At the DFT (PBEsol) level, CaSrPI [Pmm2] (at 3 GPa) shows a longest center-to-vertex distance in the I coordination polyhedron of 3.211 angstrom and a volumetric strain of -9.988 %.

At the DFT (PBEsol) level, Sn$_2$F$_3$I [Cmcm] (+1% uniaxial strain along [100]) shows a longest center-to-vertex distance in the I coordination polyhedron of 3.793 angstrom and a mean lateral strain ε$_{lat}$ of -0.272 %.

According to DFT (PBE), BaPI [Cc] (+1.6% biaxial strain in the (010) plane) has a longest center-to-vertex distance in the I coordination polyhedron of 2.637 angstrom and a lattice strain perpendicular to the (010) planes of -1.878 %.

According to rev-vdW-DF2, Ge$_2$SbS$_2$I$_3$ [Cmcm] (at 2 GPa) has a longest center-to-vertex distance in the I coordination polyhedron of 3.321 angstrom and a volumetric strain of -6.126 %.

According to DFT (PBEsol), δ-PbCsI$_3$ has a longest center-to-vertex distance in the I coordination polyhedron of 3.338 angstrom.

According to PBE+D3(BJ), BiCuBr$_2$I$_2$ [P2/m] (at 1.5 GPa) has a longest center-to-vertex distance in the I coordination polyhedron of 3.047 angstrom and a volumetric strain of -6.266 %.

According to DFT (PBE), RbCsI$_8$ [Pc] (+1% biaxial strain in the (001) plane) has a longest center-to-vertex distance in the I coordination polyhedron of 3.283 angstrom and a lattice strain perpendicular to the (001) planes of -0.735 %.

According to DFT (PBEsol), BiSrO$_2$I [Cmcm] (-0.5% biaxial strain in the (010) plane) has a longest center-to-vertex distance in the I coordination polyhedron of 4.576 angstrom and a lattice strain perpendicular to the (010) planes of 0.535 %.